formula & case & functional & computed smallest direct gap [eV] & observed \\
\hline
Rh2O3(II)-type diindium trioxide & uniaxial strain ∥ [010]: +1.5% & DFT (LDA) & 0.838 & unstrained In2O3 (cubic bixbyite, Ia-3): optical gap = 3.75 eV \\